gas-phase reaction V(OEt)4 + H2O → V(OH)(OEt)3 + EtOH by ωB97M-V//PBE0-D3(BJ) (remark: not checked against measurements; the barrier from the reactants' complex may be much higher) → Δ‡H (one step, 298 K, from separated reactants) 15.8 kJ mol⁻¹, one-step Gibbs free energy barrier at 298 K and 1 bar relative to the separated reactants 68 kJ mol⁻¹, one-step Gibbs free energy barrier at 500 K and 1 bar relative to the separated reactants 103 kJ mol⁻¹, one-step Gibbs free energy barrier at 700 K and 1 bar relative to the separated reactants 137 kJ mol⁻¹
amorphous Ga2O3, O atom (of a hydroxyl; neighbours Ga at 1.92 Å (which has 4 O), Ga at 1.93 Å (5 O); H at 0.968 Å; 0.97 Å from the defect) at interstitial H (charge +1; as a hydroxyl; nearest metals Ga at 2.5 Å, Ga at 2.6 Å, Ga at 2.9 Å, Ga at 3.0 Å and Ga at 3.3 Å), 1 eV broadening, energy scale calibrated to ZnO's measured peak by LAK with a full core hole on r2SCAN geometries (remark: not checked against measurements; a learned potential made the glass) → absolute height of the 1st of 2 peaks in the oxygen K-edge absorption spectrum 1.94 Mb, O K-edge XAS peak cross-section (peak 2 of 2) 0.65 Mb
otherwise H-terminated Ge(001)-(2×1), reaction Ge2H6(g) → GeH3* + GeH3* (dissociative adsorption; GeH3 goes to the Sn atom and GeH3 to the Ge atom) at the two atoms of one dimer (bare Ge and bare Sn), 2.56 nm² cell by rev-vdW-DF2//r2SCAN+rVV10 (remark: not checked against measurements) → ΔE_ads before reaction (negative if bound) -0.49 eV, E_rxn at the most stable site found (product vs. separated reactants) -1.48 eV
amorphous In-Ga-Zn-O (In:Ga:Zn = 10:1:1), In atom (neighbours O at 2.08, 2.13, 2.13 and 2.27 Å; H at 1.84 Å; nearest metal In at 3.31 Å; 1.84 Å from the defect) at an O vacancy holding one H (charge +1; as H on metal; the missing O was bonded to 4 In; nearest metals In at 2.1 Å, In at 2.2 Å, In at 2.3 Å, In at 2.6 Å and In at 3.5 Å) by HSE06 ΔSCF on r2SCAN geometries (remark: not checked against measurements; a learned potential made the glass; without the cell's charged background, about 0.2 eV higher per unit of positive charge) → core-electron binding energy shift ΔCEBE of In 3d from the In mean in the defect-free film 0.34 eV
2,4-dimethyl-1,3-pentadiene adsorbed on α-cristobalite SiO2(101) with 4.9 single silanols per nm², coverage 0.61 per nm², intact by r2SCAN+rVV10 → shortest nonbonded C···H distance between adsorbate C and surface H 2.03 Å, largest change in C–C bond distance upon adsorption 0.011 Å
wurtzite ZnO [P63mc], Te on O's site, charge 0, atom: Zn with 3 O at 1.96 Å and 1 Te at 2.47 Å, 2.5 Å from the defect by r²SCAN → ground-state partial charge on zinc from Bader analysis 1.10 e, shift in the QTAIM atomic charge of Zn from its value in the defect-free crystal -0.17 e
a-InGaZnO4 (cooling rate 270 K/ps), Ga atom (bonded to 5 O at 1.87 to 2.21 Å), defect-free, quenched sample 4 by r2SCAN with semicore states (remark: such values missed their lab check; a learned potential made the glass) → nuclear quadrupole coupling constant C_Q of ⁷¹Ga -25.6 MHz
Mo(C6H6)2* → Mo(C6H6)* + C6H6* on Mo(110) by harmonic transition-state theory on RPBE//rev-vdW-DF2 (remark: the path may rise further; only an estimate, as no saddle converged) → log10 of the forward rate constant in s⁻¹ at 200 °C 11.3, log10 of the forward rate constant in s⁻¹ at 300 °C 11.4, log10 of the forward rate constant in s⁻¹ at 400 °C 11.5, log10 of the reverse rate constant in s⁻¹ at 300 °C, per site at unit coverages -9.9, log10 of the reactive sticking probability at 300 °C -3.1
amorphous In-Ga-Zn-O (In:Ga:Zn = 1:1:2), O atom (bonded to 2 In and 2 Zn at 1.84 to 2.12 Å), defect-free, quenched sample 2 by HSE06 on r2SCAN geometries (remark: such values missed their lab check; a learned potential made the glass) → ¹⁷O C_Q 2.25 MHz
adsorbed C2F6 on hydroxylated alpha-Al2O3(0001), 15.3 bridging OH/nm², coverage 0.73 per nm², intact by rev-vdW-DF2//r2SCAN+rVV10 (remark: not checked against measurements) → adsorption energy (negative if bound) -0.21 eV
amorphous In-Ga oxide (In:Ga = 1:1), O atom (bonded to 3 In; 3.65 Å from the defect) at interstitial H (charge +1; as a hydroxyl; nearest metals Ga at 2.4 Å, Ga at 2.5 Å, In at 2.5 Å, In at 2.6 Å and Ga at 3.1 Å) by r²SCAN (remark: not checked against measurements; a learned potential made the glass; without the cell's charged background, about 0.2 eV higher per unit of positive charge; with the core hole its sign may differ) → initial-state O 1s core-level binding energy shift relative to the O average in the defect-free film -0.22 eV, O 1s binding energy shift in the initial-state approximation, relative to the same atom without the defect 0.27 eV
4H-CSi [P63mc], Ca_Si defect, 4H polytype, quasi-cubic (k) Si site, charge -2, no free-carrier scattering, 1e20 defects/cm³ by PBEsol (partly with r2SCAN force constants) + T-matrix and Boltzmann transport (remark: the same calculation in r2SCAN missed its lab check on dopants that give free carriers; the defect's scattering is probably a little low; from a small supercell, whose images affect the defect strongly) → mode-averaged phonon-defect scattering rate at 2 THz with only the interatomic force constants (IFCs) perturbed 0.62 ns⁻¹, mode-averaged phonon-defect scattering rate at 3 THz with only the interatomic force constants (IFCs) perturbed 4.1 ns⁻¹, mode-averaged phonon-defect scattering rate at 4 THz with only the interatomic force constants (IFCs) perturbed 31 ns⁻¹, mode-averaged phonon-defect scattering rate at 6 THz with only the interatomic force constants (IFCs) perturbed 200 ns⁻¹, mode-averaged phonon-defect scattering rate at 8 THz with only the interatomic force constants (IFCs) perturbed 110 ns⁻¹, mode-averaged phonon-defect scattering rate at 12 THz with only the interatomic force constants (IFCs) perturbed 69 ns⁻¹